First-principles data

clean InN(0001)-(2×2) surface with In adatoms, reaction GeH4(g) → GeH3* + H* (dissociative adsorption; GeH3 goes to the In rest atom and H to the In adatom) at an adatom and the nearest rest atom (bare In and bare In), A = 1.30 nm² per surface cell; transition-state theory on RPBE//r2SCAN+rVV10 (remark: r2SCAN+rVV10 missed its lab check on barriers; its electronic state is in doubt; the path was followed in a higher electronic state); common logarithm of the barrier-crossing frequency per free site, in s⁻¹, from the gas at 1 Torr and 400 °C -2.4; common logarithm of the barrier-crossing frequency per free site, in s⁻¹, from the gas at 1 Torr and 550 °C -1.2; common logarithm of the barrier-crossing frequency per free site, in s⁻¹, from the gas at 1 Torr and 700 °C -0.4
Ge(111) with a monolayer of F (one on each outermost Ge atom), etch step (*Ge)2GeF2 + H2O(g) → (*Ge)GeF2(OH) + *GeH (H2O breaking the Ge-Ge back bond; once the site has reacted with 1 F2), simulation cell of 1.25 nm²; transition-state theory on RPBE//r2SCAN+rVV10 (remark: r2SCAN+rVV10 missed its lab check on barriers; an adsorbed atom starts beneath the surface); log10 of the elementary-step rate per free surface site in s⁻¹ from the gas at p = 1 Torr and T = 25 °C -14.9; log10 of the elementary-step rate per free surface site in s⁻¹ from the gas at p = 1 Torr and T = 250 °C -7.5; log10 of the elementary-step rate per free surface site in s⁻¹ from the gas at p = 1 Torr and T = 600 °C -3.5